## Th$_4$O$_4$Se$_3$S [I4mm, #107]
r2SCAN meta-GGA results
static dielectric constant: 25.3

## ordered AlAs$_{0.75}$P$_{0.25}$ [P-43m, #215]
DFT (PBE) results
static dielectric constant: 11.3

## PbGeTi$_2$O$_6$ [I4mm, #107]
DFT (PBE) results
static dielectric constant: 47.9

## GeSe$_2$ (germanium(IV) selenide) [Ibam, #72]
PBE+D3(BJ) results
remark: doubtful
static dielectric constant: 9.1